Simulation summary

Crystal; Space group; Case; Functional; Remark; Result
gas-phase reaction Ba(iPr-amd)2 → Ba(iPr-amd) + iPr-amd; -; iPr-amd: N,N'-diisopropylacetamidinato; ωB97M-V//PBE0-D3(BJ); not checked against measurements; "bond dissociation enthalpy (BDE) at 298 K 400.6 kJ mol⁻¹; reaction Gibbs free energy at 298 K and 1 bar 332 kJ mol⁻¹; reaction Gibbs free energy at 500 K and 1 bar 282 kJ mol⁻¹; reaction Gibbs free energy at 700 K and 1 bar 233 kJ mol⁻¹"
the reaction CH3N(C)CHCH2* → CH3N(C)CHCH* + H* on Al/Co-terminated CoAl(110); -; -; harmonic transition-state theory on rev-vdW-DF2; "this method missed its lab check on barriers; the program warned about an electronic state"; "log10 k_f(200 °C) in s⁻¹ 8.5; log10 k_f(300 °C) in s⁻¹ 9.2; log10 k_f(400 °C) in s⁻¹ 9.7; log10 of the reverse reaction rate per site in s⁻¹ at unit coverages and 300 °C 0.3"
gaseous Ta(NEt)Br3; -; -; PBE0-D3(BJ); -; "total dipole moment 2.01 D; E(HOMO) -7.78 eV; calculated energy difference between the LUMO and the HOMO 5.52 eV; vibrational zero-point energy 193.2 kJ mol⁻¹; standard molar entropy at 298 K 463 J/(mol K); strongest IR band position (harmonic) 1381 cm-1"
hydroxylated (-111) surface of monoclinic HfO2 with 2.3 terminal OH/nm² and 2.3 bridging OH/nm²; -; "band of the skeletal bend at Si bonded to two C, N and O (the lower in wavenumber of 2 such; 2 modes per cell) at the reacting site after the step O-H* + SiMe2(NMe2)2 → O-SiMe2(NMe2)* + HNMe2, supercell cross-section 1.3 nm²"; GGA-PBEsol; "such values missed their lab check in r2SCAN+rVV10; the product may have lower forms; less sure, as it couples to atoms that were held"; intensity-weighted average harmonic wavenumber 349 cm-1
ZrSiO4; I41/amd; interstitial Cu; HSE; "a lower state may be missing; the carriers may be the host's own; less sure for a partly filled d or f shell; a charge may not be stable; the host's gap may be too narrow; this method missed its lab check"; "ε(3+/2+) − E_v 0.14 eV; E_c − ε(3+/2+) 6.31 eV"
gas-phase ionizing electron–Co(O)H2 collision yielding O + CoH2⁺ + 2e with the ion in a rearranged structure; -; -; CCSD(T)//ωB97X-D3(BJ); "not checked against measurements; some of this molecule's thresholds have a large triples correction; spin-contaminated; a species has a lower, rearranged form; the neutral has a lower form"; thermochemical threshold E_th(0 K) 10.81 eV
wurtzite GaN; P63mc; Si on Ga's site next to a vacancy of Ga, charge -1, spin 1/2, about C1 symmetry, nucleus: N with 4 Ga at 1.95 to 1.96 Å, 2.97 Å from the atom with the most spin; HSE; -; "¹⁴N isotropic hyperfine coupling constant 5.12 MHz; ¹⁴N dipolar HFCC A_dip (A∥ = A_iso + 2A_dip) 2.03 MHz; C_Q(¹⁴N) 0.06 MHz; spin-up minus spin-down electron count in the atom's Voronoi cell 0.035 electrons; integrated s spin density inside the atomic PAW sphere 0.002 electrons; integrated p spin density inside the atomic PAW sphere 0.026 electrons"
F-43m phase of InAs with Bi-for-As substitution at 6.25% of the As positions (doping level 1.1×10²¹ cm⁻³); -; neutral dopants in a periodic supercell, lattice constants fixed at the undoped r2SCAN+rVV10 values, without SOC; HSE06 on r2SCAN geometries; not checked against measurements; "energy shift of the top of the valence band on doping, with the cores of the host atoms lined up 0.123 eV; fraction of spectral weight preserved at the valence band edge 93 %; Bi character of the VBM 11 %; doping-induced conduction band edge shift (aligned at the host cores) 0.048 eV; unfolded spectral weight of the conduction band minimum 98 %; percentage contribution of bismuth to the conduction band minimum (CBM) 2.6 %"
lanthanum atom replacing tungsten in a free-standing 2H-WSe2 monolayer; -; -; HSE; a further charge may be stable; "highest accessible stable charge state q 0.00 e; smallest stable q (signed) -2 e"
gaseous HfF3Cl; -; name: chlorotrifluorohafnium; ωB97M-V//ωB97X-D3(BJ); not checked against measurements; "VIE 12.64 eV; AIE 12.06 eV; electron affinity (adiabatic) 0.62 eV; VDE (anion) 2.22 eV"
reaction cyclo[CH(CH(CH3)2)CH2CH2CH(CH3)CH2CH2]* → cyclo[C(CH(CH3)2)CH2CH2CH(CH3)CH2CH2]* + H* on Ru(0001); -; -; harmonic transition-state theory on RPBE//rev-vdW-DF2; the reactant is unbound in this method, so this means little; "log10 k_f(200 °C) in s⁻¹ -1.3; log10 k_f(300 °C) in s⁻¹ 1.2; log10 k_f(400 °C) in s⁻¹ 2.9"
CoSi as a non-crystalline solid; -; quenched from the melt; GGA-PBEsol; a learned potential made the glass; "gravimetric density 6.40 g/cc; volume change from the P213 crystal with as many atoms (uncertain by 0.5 points or more) 7.1 %"